[DD-r2SCAN] zinc-blende SiGe, Si monovacancy, an ordered alloy, net spin 2 μB at charge -2 and 1 μB at charge -3 (remark: the spin is unsure; such barriers missed their lab check, and real ones can be far lower): classical capture barrier from the configuration-coordinate curves (electron capture at charge -2) = 0.02 eV, Marcus capture barrier (electron capture at charge -2) = 0.02 eV, Marcus capture barrier (hole capture at charge -3) = 1.76 eV
[PBEsol ΔSCF on r2SCAN+rVV10 geometries] clean Ru(0001) surface, C atom (in C9H15Pt; bonded to 3 H and Pt; one of 3 alike) of the adsorbed product of the step Pt(MeCp)Me3 → C9H15Pt* + H* (Pt(MeCp)Me3 dissociates at a C-H bond of the ring's methyl), coverage 0.99 per nm² (remark: its lab check passed, but had no case like this; the product may have lower forms; a charge-transfer final state, so the main line may lie higher): core-level C 1s binding energy (from the Fermi level, calibrated to one measured line) = 284.46 eV
[ωB97M-V//ωB97X-D3(BJ)] the gas-phase dissociative electron attachment e⁻ + GeFCl2 → GeFCl⁻ + Cl (remark: not checked against measurements): thermochemical threshold energy at 0 K = 0.65 eV
[optB88-vdW//r2SCAN+rVV10] clean Cu(111) surface, reaction [C11H19O2]* + HfCp(NMe2)3 → NMe2* + [C11H19O2]Hf(C5H5)(NMe2)2* (HfCp(NMe2)3 = (cyclopentadienyl)tris(dimethylamido)hafnium) at a full inhibitor layer of 2,2,6,6-tetramethyl-3,5-heptanedione (enol) (bound by Hthd → C11H19O2* + ½ H2; 1.3 per nm²), 1.48 nm² cell (remark: not checked against measurements; a product has no bond to the surface, and might desorb): reaction energy (from the separated reactants to the adsorbed products) = -2.00 eV
[CCSD(T)//ωB97X-D3(BJ)] the gas-phase ion-pair formation e⁻ + AlMe(SH) → Al(SH)⁺ + CH3⁻ + e⁻ (remark: not checked against measurements): thermochemical threshold energy at 0 K = 10.21 eV
[DFT-r2SCAN] coincidence interface of IrAl(110) with Ta-terminated WC-type TaN(0001), matched at 9:16 surface cells, rotated by 5.9°, TaN strained by -0.4% and -4.2% (remark: an idealized interface; the partner is strained, as a thick film wouldn't be): shortest Al-N distance across the interface = 3.87 Å, shortest Al-Ta distance across the interface = 2.74 Å, shortest Ir-N distance across the interface = 3.82 Å, shortest Ir-Ta distance across the interface = 2.73 Å
[rev-vdW-DF2] elementary step CH₃CHC(O)CHCHCCH* + O* → CH₂CHC(O)CHCHCCH* + OH* on Mo(110) (remark: this method missed its lab check): activation barrier from the separately adsorbed reactants = 1.36 eV
[LAK on r2SCAN geometries] GaN (P63mc) at a doping level of 2.7×10²¹ cm⁻³ (6.25% substitution of Ga by Zn), periodic array of neutral dopants, at the undoped r2SCAN lattice, no spin-orbit coupling (remark: the same calculation in HSE06 missed its lab check): optical effective mass along c (undoped host with as many holes in rigid bands) = 1.44 m_e, optical effective mass perpendicular to c (undoped host with as many holes in rigid bands) = 1.46 m_e
[LAK on r2SCAN geometries] amorphous InGaZnO₄ (a-InGaZnO₄), O atom (bonded to 1 In and 2 Ga; 2.38 Å from the defect) at interstitial H (charge -1; as H on metal; nearest metals Zn at 1.7 Å, Ga at 1.7 Å, Ga at 3.1 Å, In at 3.4 Å and In at 3.4 Å) (remark: such values missed their lab check; a learned potential made the glass; usually not the lowest form at this charge; includes a lasting rearrangement of the glass): quadrupole coupling C_Q of ¹⁷O = 5.42 MHz
[binary-encounter-Bethe (BEB) theory on Hartree-Fock orbitals with an ωB97M-V threshold] gaseous Cr(CO)2, name: dicarbonylchromium (remark: not checked against measurements; Hartree-Fock's electronic state may differ from DFT's; spin-contaminated): total electron-impact ionization cross section at 8 eV = 0.472 Å², total electron-impact ionization cross section at 10 eV = 0.862 Å², total electron-impact ionization cross section at 12 eV = 1.24 Å², total electron-impact ionization cross section at 15 eV = 1.98 Å², total electron-impact ionization cross section at 20 eV = 3.44 Å², total electron-impact ionization cross section at 30 eV = 6.05 Å²
[DD-r2SCAN] baddeleyite-type hafnia, Pb at the Hf position, net spin 1 μB at charge -1 and 0 μB at charge -2 (remark: one charge is never the lowest (negative U); the host also self-traps holes; such values missed their lab check): vertical emission energy if radiative (hole capture at charge -2) = 2.47 eV, vertical photoionization energy (hole release from charge -1) = 4.64 eV
[transition-state theory on r2SCAN+rVV10] bare W(110), reaction [C4H4S]* + Mo(CO)6 → [C4H4S]Mo(CO)5* + CO at a full inhibitor layer of thiophene (bound by thiophene → C4H4S*; 2.7 per nm²), 1.48 nm² cell, gas at 10 Pa (remark: not checked against measurements; from a constrained structure, not a true saddle; other bonds change too; the top may be a constrained point on the way into the layer; with estimated vibrations): log10 of the reverse rate constant in s⁻¹ (250 °C) = -10.4
[DFT-PBEsol] hexagonal cobalt (Co) (space group P6₃/mmc), randomly located hydrogen interstitial defects (H_i), 12.0 per 100 lattice sites, begun with parallel moments: root-mean-square displacement of the atoms from their lattice sites = 0.03 Å, largest principal strain against the perfect crystal at equal volume (in any cell, uncertain by up to 2 points) = 0.2 %, mean number of Co neighbors of an interstitial = 6
[PBE0-D3(BJ)/SMD//B3LYP-D4] formation of YCl₂(OOH)(H₂O) and Y(OH)₃(H₂O) from H₂O₂ and Y(OH)₂(OYCl₂(H₂O))(H₂O) in aqueous solution, undissociated molecules at 1 mol/L in pure water, no explicit solvent (remark: checked against only a few measurements): Gibbs energy of reaction at 25 °C = 34.8 kJ/mol
[ωB97M-V//ωB97X-D3(BJ)] gas-phase dissociative ionization e⁻ + Ru(allyl)Br → Ru(allyl)⁺ + Br + 2 e⁻ (remark: not checked against measurements): thermochemical threshold energy at 0 K = 9.98 eV
[PBEsol ΔSCF on r2SCAN+rVV10 geometries] bare NiAl(110), surface Ni atom (bonded to H, 6 Al and 4 Ni; 0.2 Å below the adsorbate-free surface's top heavy atom; one of 2 alike) beside reacted SiH(NMe2)3 (split into C6H18N3Si (on Al and Ni) and H (on Ni)), coverage 1.08 per nm² (remark: its lab check passed, but had no case like this; other products may be lower): core-level Ni 2p3/2 binding energy (from the Fermi level, calibrated to one measured line) = 852.74 eV, core-level Ni 2p3/2 binding-energy shift (relative to the substrate's own line) = -0.13 eV